Simulation summary

At the RPBE//rev-vdW-DF2 level, AlH(CH3)I adsorbed on Al-terminated θ-CuAl2(001) (remark: the same calculation in rev-vdW-DF2 missed its lab check on binding energies) shows a Gibbs adsorption energy within the harmonic approximation at 200 °C and 10 Pa of 0.11 eV, a Gibbs adsorption energy within the harmonic approximation at 300 °C and 10 Pa of 0.38 eV and a Gibbs adsorption energy within the harmonic approximation at 400 °C and 10 Pa of 0.65 eV.
At the r2SCAN+rVV10//rev-vdW-DF2 level, AlH<sub>2</sub>I* on Al/Rh-terminated RhAl(110) (remark: the same calculation in rev-vdW-DF2 missed its lab check on binding energies; a bond is so stretched that an adsorbate may be little more than its pieces; some starts fell apart, so it may be short-lived) shows a Gibbs adsorption energy within the harmonic approximation at 200 °C and 10 Pa of -2.46 eV, a Gibbs adsorption energy within the harmonic approximation at 300 °C and 10 Pa of -2.22 eV and a Gibbs adsorption energy within the harmonic approximation at 400 °C and 10 Pa of -1.97 eV.
According to r2SCAN+rVV10//rev-vdW-DF2, surface-bound CH<sub>3</sub>N(CH<sub>3</sub>)CH<sub>2</sub>C(CH<sub>3</sub>)O on silicon-terminated NiSi<sub>2</sub>(111) (remark: the same calculation in rev-vdW-DF2 missed its lab check on binding energies) has a Gibbs adsorption energy within the harmonic approximation at 200 °C and 10 Pa of -0.43 eV, a Gibbs adsorption energy within the harmonic approximation at 300 °C and 10 Pa of -0.10 eV and a Gibbs adsorption energy within the harmonic approximation at 400 °C and 10 Pa of 0.23 eV.
According to rev-vdW-DF2, CH4 adsorbed on Si-terminated NbSi2(10-12) (remark: this method missed its lab check on binding energies) has a Gibbs adsorption energy within the harmonic approximation at 200 °C and 10 Pa of 0.67 eV, a Gibbs adsorption energy within the harmonic approximation at 300 °C and 10 Pa of 0.82 eV and a Gibbs adsorption energy within the harmonic approximation at 400 °C and 10 Pa of 0.97 eV.
At the RPBE//rev-vdW-DF2 level, chd adsorbed on Mo(110) (chd: 1,3-cyclohexadiene) (remark: the same calculation in rev-vdW-DF2 missed its lab check on binding energies) shows a Gibbs adsorption energy within the harmonic approximation at 200 °C and 10 Pa of 0.28 eV, a Gibbs adsorption energy within the harmonic approximation at 300 °C and 10 Pa of 0.57 eV and a Gibbs adsorption energy within the harmonic approximation at 400 °C and 10 Pa of 0.85 eV.
According to optB88-vdW//rev-vdW-DF2, cod adsorbed on Cu(111) (cod: 1,5-cyclooctadiene) (remark: the same calculation in rev-vdW-DF2 missed its lab check on binding energies) has a Gibbs adsorption energy within the harmonic approximation at 200 °C and 10 Pa of 0.37 eV, a Gibbs adsorption energy within the harmonic approximation at 300 °C and 10 Pa of 0.61 eV and a Gibbs adsorption energy within the harmonic approximation at 400 °C and 10 Pa of 0.86 eV.
According to rev-vdW-DF2, Rh(111) with adsorbed CH<sub>3</sub>C(CH<sub>3</sub>)O (remark: this method missed its lab check on binding energies) has a Gibbs adsorption energy within the harmonic approximation at 200 °C and 10 Pa of 0.48 eV, a Gibbs adsorption energy within the harmonic approximation at 300 °C and 10 Pa of 0.76 eV and a Gibbs adsorption energy within the harmonic approximation at 400 °C and 10 Pa of 1.05 eV.
At the optB88-vdW//rev-vdW-DF2 level, Hacac adsorbed on Al-terminated RuAl(100) (Hacac: acetylacetone (enol)) (remark: the same calculation in rev-vdW-DF2 missed its lab check on binding energies; some starts fell apart, so it may be short-lived) shows a Gibbs adsorption energy within the harmonic approximation at 200 °C and 10 Pa of -1.26 eV, a Gibbs adsorption energy within the harmonic approximation at 300 °C and 10 Pa of -0.94 eV and a Gibbs adsorption energy within the harmonic approximation at 400 °C and 10 Pa of -0.63 eV.
At the optB88-vdW//rev-vdW-DF2 level, SiH<sub>3</sub>OCH(CH<sub>2</sub>N(CH<sub>3</sub>)<sub>2</sub>)(CH<sub>3</sub>) adsorbed at the δ-Ni<sub>2</sub>Si(100) facet terminated by nickel atoms (cell edges ordered b < a < c) (remark: the same calculation in rev-vdW-DF2 missed its lab check on binding energies; some starts fell apart, so it may be short-lived) shows a Gibbs adsorption energy within the harmonic approximation at 200 °C and 10 Pa of -1.52 eV, a Gibbs adsorption energy within the harmonic approximation at 300 °C and 10 Pa of -1.21 eV and a Gibbs adsorption energy within the harmonic approximation at 400 °C and 10 Pa of -0.90 eV.
At the rev-vdW-DF2 level, Al(CH<sub>3</sub>)<sub>3</sub> adsorbed on Al-terminated γ-TiAl(110) (remark: this method missed its lab check on binding energies; some starts fell apart, so it may be short-lived) shows a Gibbs adsorption energy within the harmonic approximation at 200 °C and 10 Pa of 0.38 eV, a Gibbs adsorption energy within the harmonic approximation at 300 °C and 10 Pa of 0.66 eV and a Gibbs adsorption energy within the harmonic approximation at 400 °C and 10 Pa of 0.93 eV.
According to r2SCAN+rVV10//rev-vdW-DF2, chd adsorbed on Ru(10-15) (chd: 1,3-cyclohexadiene) (remark: the same calculation in rev-vdW-DF2 missed its lab check on binding energies) has a Gibbs adsorption energy within the harmonic approximation at 200 °C and 10 Pa of -2.12 eV, a Gibbs adsorption energy within the harmonic approximation at 300 °C and 10 Pa of -1.84 eV and a Gibbs adsorption energy within the harmonic approximation at 400 °C and 10 Pa of -1.57 eV.
According to rev-vdW-DF2, SiF<sub>2</sub> adsorbed on C54-TiSi<sub>2</sub>(111) with Si termination (remark: this method missed its lab check on binding energies) has a Gibbs adsorption energy within the harmonic approximation at 200 °C and 10 Pa of -0.40 eV, a Gibbs adsorption energy within the harmonic approximation at 300 °C and 10 Pa of -0.16 eV and a Gibbs adsorption energy within the harmonic approximation at 400 °C and 10 Pa of 0.09 eV.
According to RPBE//rev-vdW-DF2, Co(0001) with adsorbed AlHCl<sub>2</sub> (remark: the same calculation in rev-vdW-DF2 missed its lab check on binding energies; a bond is so stretched that an adsorbate may be little more than its pieces; some starts fell apart, so it may be short-lived) has a Gibbs adsorption energy within the harmonic approximation at 200 °C and 10 Pa of 0.66 eV, a Gibbs adsorption energy within the harmonic approximation at 300 °C and 10 Pa of 0.91 eV and a Gibbs adsorption energy within the harmonic approximation at 400 °C and 10 Pa of 1.15 eV.
According to rev-vdW-DF2, cyclo[CH(SiCl3)CHCHCHCH] adsorbed on Si-terminated IrSi(011) (axes b < a < c) (remark: this method missed its lab check on binding energies) has a Gibbs adsorption energy within the harmonic approximation at 200 °C and 10 Pa of -0.30 eV, a Gibbs adsorption energy within the harmonic approximation at 300 °C and 10 Pa of 0.01 eV and a Gibbs adsorption energy within the harmonic approximation at 400 °C and 10 Pa of 0.32 eV.
At the optB88-vdW//rev-vdW-DF2 level, Al(N(CH3)2)F2 adsorbed on Al/Ni-terminated NiAl(110) (remark: the same calculation in rev-vdW-DF2 missed its lab check on binding energies) shows a Gibbs adsorption energy within the harmonic approximation at 200 °C and 10 Pa of -0.93 eV, a Gibbs adsorption energy within the harmonic approximation at 300 °C and 10 Pa of -0.64 eV and a Gibbs adsorption energy within the harmonic approximation at 400 °C and 10 Pa of -0.35 eV.
At the RPBE//rev-vdW-DF2 level, W(110) with adsorbed WOCl<sub>4</sub> (remark: the same calculation in rev-vdW-DF2 missed its lab check on binding energies; some starts fell apart, so it may be short-lived) shows a Gibbs adsorption energy within the harmonic approximation at 200 °C and 10 Pa of -1.30 eV, a Gibbs adsorption energy within the harmonic approximation at 300 °C and 10 Pa of -1.02 eV and a Gibbs adsorption energy within the harmonic approximation at 400 °C and 10 Pa of -0.74 eV.
At the RPBE//rev-vdW-DF2 level, WCl5 adsorbed on Si-terminated tetragonal WSi2(112) (remark: the same calculation in rev-vdW-DF2 missed its lab check on binding energies) shows a Gibbs adsorption energy within the harmonic approximation at 200 °C and 10 Pa of 0.13 eV, a Gibbs adsorption energy within the harmonic approximation at 300 °C and 10 Pa of 0.42 eV and a Gibbs adsorption energy within the harmonic approximation at 400 °C and 10 Pa of 0.70 eV.
According to rev-vdW-DF2, CH<sub>2</sub>NH* on Co/Si-terminated CoSi<sub>2</sub>(110) (remark: this method missed its lab check on binding energies) has a Gibbs adsorption energy within the harmonic approximation at 200 °C and 10 Pa of -0.63 eV, a Gibbs adsorption energy within the harmonic approximation at 300 °C and 10 Pa of -0.37 eV and a Gibbs adsorption energy within the harmonic approximation at 400 °C and 10 Pa of -0.11 eV.
According to optB88-vdW//rev-vdW-DF2, CH4 adsorbed on Si-terminated Mo3Si(110) (remark: the same calculation in rev-vdW-DF2 missed its lab check on binding energies) has a Gibbs adsorption energy within the harmonic approximation at 200 °C and 10 Pa of 0.61 eV, a Gibbs adsorption energy within the harmonic approximation at 300 °C and 10 Pa of 0.76 eV and a Gibbs adsorption energy within the harmonic approximation at 400 °C and 10 Pa of 0.90 eV.
At the r2SCAN+rVV10//rev-vdW-DF2 level, Co(acac)3 adsorbed on Al/Co-terminated CoAl(110) (acac: acetylacetonate) (remark: the same calculation in rev-vdW-DF2 missed its lab check on binding energies; the slab's lower magnetic state isn't used) shows a Gibbs adsorption energy within the harmonic approximation at 200 °C and 10 Pa of -1.06 eV, a Gibbs adsorption energy within the harmonic approximation at 300 °C and 10 Pa of -0.68 eV and a Gibbs adsorption energy within the harmonic approximation at 400 °C and 10 Pa of -0.30 eV.
According to rev-vdW-DF2, Ni(111) with adsorbed CO<sub>2</sub> (remark: this method missed its lab check on binding energies) has a Gibbs adsorption energy within the harmonic approximation at 200 °C and 10 Pa of 0.79 eV, a Gibbs adsorption energy within the harmonic approximation at 300 °C and 10 Pa of 0.97 eV and a Gibbs adsorption energy within the harmonic approximation at 400 °C and 10 Pa of 1.16 eV.
According to rev-vdW-DF2, adsorbed CH<sub>4</sub> on ε-TaN(10-11) (N termination) (remark: this method missed its lab check on binding energies) has a Gibbs adsorption energy within the harmonic approximation at 200 °C and 10 Pa of 0.55 eV, a Gibbs adsorption energy within the harmonic approximation at 300 °C and 10 Pa of 0.74 eV and a Gibbs adsorption energy within the harmonic approximation at 400 °C and 10 Pa of 0.94 eV.
According to rev-vdW-DF2, SiHI3 adsorbed on Si-terminated hexagonal MoSi2(10-11) (remark: this method missed its lab check on binding energies) has a Gibbs adsorption energy within the harmonic approximation at 200 °C and 10 Pa of 0.65 eV, a Gibbs adsorption energy within the harmonic approximation at 300 °C and 10 Pa of 0.92 eV and a Gibbs adsorption energy within the harmonic approximation at 400 °C and 10 Pa of 1.18 eV.
According to RPBE//rev-vdW-DF2, CH<sub>3</sub>I* on Co/Si-terminated CoSi(100) (remark: the same calculation in rev-vdW-DF2 missed its lab check on binding energies) has a Gibbs adsorption energy within the harmonic approximation at 200 °C and 10 Pa of 0.77 eV, a Gibbs adsorption energy within the harmonic approximation at 300 °C and 10 Pa of 0.99 eV and a Gibbs adsorption energy within the harmonic approximation at 400 °C and 10 Pa of 1.21 eV.